First-principles data

| Formula | Case | Theory | Remark | Hf 4f7/2 BE (vs. E_vac of the adsorbate-free surface, one-point calibration to experiment) [eV] |
|---|---|---|---|---|
| clean monoclinic HfO2(001) slab | surface Hf atom (bonded to 6 O; 0.9 Å below the adsorbate-free surface's top heavy atom) beside reacted HBr (split into Br (on Hf) and H (on O)), surface coverage 0.95 nm⁻² | r2SCAN ΔSCF on r2SCAN+rVV10 geometries | its lab check passed, but had no case like this; the surface is metastable, as it has a lower form; its calibration, in a metal, may not carry over; other products may be lower; less sure for a transition metal in a compound | 22.15 |